Computed values

| Formula | Case | Functional | Remark | Principal ²⁹Si hyperfine value (smallest in size) [MHz] | Principal ²⁹Si hyperfine value (middle in size) [MHz] | Principal ²⁹Si hyperfine value (largest in size) [MHz] |
|---|---|---|---|---|---|---|
| Si | B–C defect pair (B_Si–Cᵢ), charge 0, spin 1/2, about C2v symmetry, nucleus: Si with 1 B at 2.04 Å and 3 Si at 2.34 to 2.39 Å, 2.97 Å from the atom with the most spin, mean of 2 alike | HSE | the isotropic part lacks core polarization | -115 | -116 | -140 |